Simulation summary

At the r2SCAN+U level, Ca2NiCoSi4O12 in C2 shows an elastic stiffness constant C11 of 217 GPa, an elastic stiffness constant C12 of 86.8 GPa, an elastic stiffness constant C13 of 70.9 GPa, an elastic stiffness constant C22 of 181 GPa, an elastic stiffness constant C23 of 72.0 GPa and an elastic stiffness constant C33 of 279 GPa.
According to r2SCAN, Y3Ag2Si4 in C2/m has an elastic stiffness constant C11 of 158 GPa, an elastic stiffness constant C12 of 66.0 GPa, an elastic stiffness constant C13 of 54.2 GPa, an elastic stiffness constant C22 of 181 GPa, an elastic stiffness constant C23 of 67.8 GPa and an elastic stiffness constant C33 of 179 GPa.
At the r2SCAN level, Ca3Rh4Al12 in P63/mmc shows an elastic stiffness constant C11 of 224 GPa, an elastic stiffness constant C12 of 71.2 GPa, an elastic stiffness constant C13 of 51.0 GPa, an elastic stiffness constant C33 of 232 GPa and an elastic stiffness constant C44 of 68.3 GPa.
According to r2SCAN, Sc2NbCrC3 in Cmcm has an elastic stiffness constant C44 of 104 GPa, an elastic stiffness constant C55 of 97.6 GPa and an elastic stiffness constant C66 of 119 GPa.
According to r2SCAN, TaPt in Pmma has an elastic stiffness constant C44 of 53.4 GPa, an elastic stiffness constant C55 of 119 GPa and an elastic stiffness constant C66 of 109 GPa.
According to r2SCAN, CdP2 in I4122 has an elastic stiffness constant C11 of 64.4 GPa, an elastic stiffness constant C12 of 45.4 GPa, an elastic stiffness constant C13 of 37.6 GPa, an elastic stiffness constant C33 of 115 GPa, an elastic stiffness constant C44 of 41.4 GPa and an elastic stiffness constant C66 of 42.5 GPa.
At the r2SCAN+U level, CuNiF4 in P2_1/c shows an elastic stiffness constant C11 of 180 GPa, an elastic stiffness constant C12 of 109 GPa, an elastic stiffness constant C13 of 87.0 GPa, an elastic stiffness constant C22 of 137 GPa, an elastic stiffness constant C23 of 87.0 GPa and an elastic stiffness constant C33 of 160 GPa.
According to r2SCAN+U, Cr2VO6 in P4_2/mnm has an elastic stiffness constant C11 of 296 GPa, an elastic stiffness constant C12 of 216 GPa, an elastic stiffness constant C13 of 157 GPa, an elastic stiffness constant C33 of 489 GPa, an elastic stiffness constant C44 of 126 GPa and an elastic stiffness constant C66 of 234 GPa.
According to r2SCAN, Hf4ZnInN2 in P-6m2 has an elastic stiffness constant C11 of 297 GPa, an elastic stiffness constant C12 of 77.5 GPa, an elastic stiffness constant C13 of 104 GPa, an elastic stiffness constant C33 of 246 GPa and an elastic stiffness constant C44 of 106 GPa.
According to r2SCAN, La6N2Se3S in C2/m has an elastic stiffness constant C44 of 58.9 GPa, an elastic stiffness constant C55 of 60.5 GPa, an elastic stiffness constant C66 of 44.8 GPa, an elastic stiffness constant C15 of -19.4 GPa, an elastic stiffness constant C25 of 19.6 GPa and an elastic stiffness constant C35 of -0.2 GPa.
At the r2SCAN+rVV10 level, In2Te in P-3m1 shows an elastic stiffness constant C11 of 54.0 GPa, an elastic stiffness constant C12 of 6.0 GPa, an elastic stiffness constant C13 of 30.6 GPa, an elastic stiffness constant C33 of 51.0 GPa, an elastic stiffness constant C44 of 28.8 GPa and an elastic stiffness constant C14 of -15.2 GPa.
According to r2SCAN, Mg2TaPt3 in P4/mmm has an elastic stiffness constant C11 of 295 GPa, an elastic stiffness constant C12 of 75.2 GPa, an elastic stiffness constant C13 of 129 GPa, an elastic stiffness constant C33 of 201 GPa, an elastic stiffness constant C44 of 103 GPa and an elastic stiffness constant C66 of 62.3 GPa.
According to r2SCAN+rVV10, Cd(H2PO3)2·H2O in P-1 has an elastic stiffness constant C44 of 16.6 GPa, an elastic stiffness constant C55 of 15.8 GPa, an elastic stiffness constant C66 of 12.4 GPa, an elastic stiffness constant C14 of -1.9 GPa, an elastic stiffness constant C15 of -8.1 GPa and an elastic stiffness constant C16 of 11.5 GPa.
According to r2SCAN, Mg8Rh2Ga in C2/m has an elastic stiffness constant C46 of 6.9 GPa.
According to r2SCAN, Cu2CdGeSe4 in Pc has an elastic stiffness constant C11 of 120 GPa, an elastic stiffness constant C12 of 40.7 GPa, an elastic stiffness constant C13 of 37.2 GPa, an elastic stiffness constant C22 of 97.2 GPa, an elastic stiffness constant C23 of 48.6 GPa and an elastic stiffness constant C33 of 93.8 GPa.
According to r2SCAN, LaRuIrP2 in P4/nmm has an elastic stiffness constant C11 of 309 GPa, an elastic stiffness constant C12 of 127 GPa, an elastic stiffness constant C13 of 109 GPa, an elastic stiffness constant C33 of 255 GPa, an elastic stiffness constant C44 of 89.1 GPa and an elastic stiffness constant C66 of 99.6 GPa.